DFT results

Within DD-PBE0 on HSE06 geometries, fluorine replacing carbon complexed with vanadium replacing silicon in 4H-SiC (space group P63mc, no. 186) (4H, charge +3, electron spin 1/2, cubic-like (k) C and Si lattice sites, roughly C1 site symmetry) is found to have a net spin on all the C atoms of 0.02 electrons, a net spin on all the F atoms of 0.00 electrons, a net spin on all the Si atoms of 0.04 electrons and a net spin on all the V atoms of 0.93 electrons.